First-principles data

Ga2AlN3 (R3), S substituting for N (site 3 of 4), 16.7% S by GGA-PBE => c-axis lattice parameter 16.39 angstrom, average distance from the dopant site to its 4 nearest neighbors 2.339 angstrom, atomic volume change ΔΩ/Ω0 13.97 %
CdHgSTe (R3m), I dopant on a S site (I(S)), substitution level 1/7 by GGA-PBEsol (remark: doubtful) => c-axis lattice parameter 21.41 angstrom
BaCa2NSb (P4/mmm), O dopant on a N site (O(N)), doped with 25% oxygen by GGA-PBE (remark: doubtful) => c-axis lattice parameter 5.429 angstrom
LaTi3Si4 (Pm) by r²SCAN (remark: doubtful) => c-axis lattice parameter 7.413 angstrom
Ba2ZrSnO6 (P4/mmm), P substituting for O (next to 2 Zr), 1 in 24 by GGA-PBEsol => c-axis lattice parameter 8.259 angstrom, average distance from the dopant site to its 2 nearest neighbors 2.381 angstrom, atomic volume change ΔΩ/Ω0 3.738 %
Sc2BiO4Cl (P4/mmm), P dopant on an O site (P(O)), doped with 6.25% phosphorus by GGA-PBEsol => c-axis lattice parameter 9.373 angstrom, average distance from the dopant site to its 2 nearest neighbors 2.418 angstrom, atomic volume change ΔΩ/Ω0 4.542 %
ordered W0.5Mo0.5S2 (P-6m2), Sb dopant on a Mo site (Sb(Mo)), substitution level 1/4 by r2SCAN+D3(BJ) (remark: doubtful) => c-axis lattice parameter 12.23 angstrom
ZnCdC2O6 (R-3), Ga dopant on a C site (Ga(C)), doped with 12.5% gallium by GGA-PBEsol (remark: doubtful) => c-axis lattice parameter 15.58 angstrom